First-principles data

Within r2SCAN, ScNi3B [Pm-3m] is found to have a shear modulus μ of 38 GPa and an E of 107 GPa.
Al4O3(AsO4)2 [P-1] was studied in PBE, where its shear modulus μ equals 84.1 GPa and its E equals 209 GPa.
Within r2SCAN, Au2ScCaSi2 [No. 187] is found to have a shear modulus μ of 54 GPa and an E of 135 GPa.
SrTiAs2O6 [R-3] was studied in r2SCAN, where its shear modulus μ equals 41 GPa and its E equals 107 GPa.
RuEuSi [No. 129] was studied in r2SCAN, where its shear modulus μ equals 39 GPa and its E equals 98 GPa.
Within r2SCAN, Cs2KRhF6 [Fm-3m] is found to have a shear modulus μ of 20 GPa and an E of 50 GPa.
Within r2SCAN, Ga5NiU [No. 123] is found to have a shear modulus μ of 65 GPa and an E of 161 GPa.
Within r2SCAN, PtNiLiGe [No. 47] is found to have a shear modulus μ of 73 GPa and an E of 188 GPa.